At the r2SCAN on HSE06 geometries level, the point defect $\mathrm{C_{O}}$ in MgO [Fm-3m] (charge +1, spin 3/2, about Oh symmetry, nucleus: Mg with 5 O at 1.98 to 2.10 Å and 1 C at 2.25 Å, 2.25 Å from the atom with the most spin, mean of 6 alike) shows an e²qQ/h for ²⁵Mg of 0.01 MHz and an atomic spin population (Voronoi partitioning) of 0.042 electrons.
At the HSE level, F on O's site next to Mg on In's site in bixbyite In2O3 [Ia-3] (charge +1, spin 1/2, on the In site with 6 O at a mean 2.18 Å, about C1 symmetry, nucleus: Mg with 5 O at 2.07 to 2.22 Å and 1 F at 2.14 Å, part of the defect, 2.22 Å from the atom with the most spin) shows an e²qQ/h for ²⁵Mg of 7.02 MHz, a η$_Q$ of 0.09, an atomic spin population (Voronoi partitioning) of -0.004 electrons, a l = 0 projected spin population in the atom's PAW sphere of -0.001 electrons and an integrated p spin density inside the atomic PAW sphere of -0.001 electrons.